formula & symmetry & system & theory & remark & defect formation energy [eV] \\
\hline
monoclinic ordered Si₀.₅Ge₀.₅ & C2/c & neutral vacant Ge site (Va_Ge), 32-atom simulation cell, Ge-rich chemical potentials & AM05 & doubtful: it includes the strain energy of another functional's geometry & 1.55 \\
trigonal In₃GaSe₂S₂ & P3m1 & neutral vacant S site (Va_S) (site 1 of 2), 32-atom simulation cell, with respect to the elemental phases & SevenNet-0+D3(BJ) (machine-learned potential) & - & 2.12 \\
tetragonal MgPbO₂ & P4mm & neutral vacant Pb site (Va_Pb) (site 1 of 3), 24-atom simulation cell, with respect to the elemental phases & vdW-DF-cx & doubtful: it includes the strain energy of another functional's geometry & 3.43 \\
PbSnS2 & Amm2 & neutral Sn-on-S antisite (5-fold site), 24-atom cell, from the pure elements & r2SCAN+rVV10+SOC & doubtful: it includes the strain energy of another functional's geometry & 2.73 \\
tetragonal FeCo₃ & P4/mmm & neutral Co antisite on the Fe site (Co_Fe), 32-atom simulation cell, Co-rich chemical potentials & PET-OMat-S (machine-learned potential) & - & 0.02 \\
ZrTiS4 & P-3m1 & neutral Ti vacancy, 24-atom cell, from the pure elements & PBE+D3(BJ) & - & 7.57 \\
In5AlSb6 & Pmm2 & neutral Al-on-In antisite (site 2 of 3), 24-atom cell, from the pure elements & MACE-MPA-0 (machine-learned potential) & - & -0.08 \\
orthorhombic ordered Si₀.₁₂₅Ge₀.₈₇₅ & Amm2 & neutral vacant Ge site (Va_Ge) (site 4 of 5), 32-atom simulation cell, Si-rich chemical potentials & DFT (LDA) & doubtful: it includes the strain energy of another functional's geometry & 2.89 \\
CuAu-ordered Ga₀.₅Al₀.₅As & P4̄m2 & neutral As self-interstitial (Asᵢ), 32-atom simulation cell, with respect to the elemental phases & DFT (PBE) & - & 3.52 \\
cubic ordered Sn₀.₅Ge₀.₅ & F4̄3m & neutral vacant Sn site (Va_Sn), 32-atom simulation cell, Ge-rich chemical potentials & DFT (PBE) & - & 2.56 \\
rhombohedral AlNbCSi & R3m & neutral Al antisite on the Si site (Al_Si), 28-atom simulation cell, with respect to the elemental phases & DFT (LDA) & doubtful: it includes the strain energy of another functional's geometry & 0.03 \\
δ-MoN & P6₃mc & neutral H interstitial (Hᵢ), 32-atom simulation cell, N-rich chemical potentials & DFT (PBE) & doubtful: it includes the strain energy of another functional's geometry & 2.26 \\
rhombohedral ordered Mg₀.₅Cd₀.₅Te & R3m & neutral Cd antisite on the Te site (Cd_Te) (next to 1 Cd and 3 Mg), 28-atom supercell under -2% (0001) biaxial strain ({111} of the parent cubic lattice), pure-element chemical potentials & AM05 & doubtful: it includes the strain energy of another functional's geometry & 3.77 \\
monoclinic Ga₄Al₃As₇ & Cm & neutral vacant As site (Va_As) (site 4 of 7), 28-atom simulation cell, with respect to the elemental phases & PET-OMat-S (machine-learned potential) & - & 2.91 \\
orthorhombic Sn₂GeSiO₈ & Cmm2 & neutral vacant Sn site (Va_Sn) (site 1 of 2), 24-atom simulation cell, with respect to the elemental phases & DFT (PBEsol) & - & 10.64 \\
B5N2P2As & Cm & neutral As vacancy, 40-atom cell, from the pure elements & DFT (r2SCAN) & doubtful: it includes the strain energy of another functional's geometry & 2.96 \\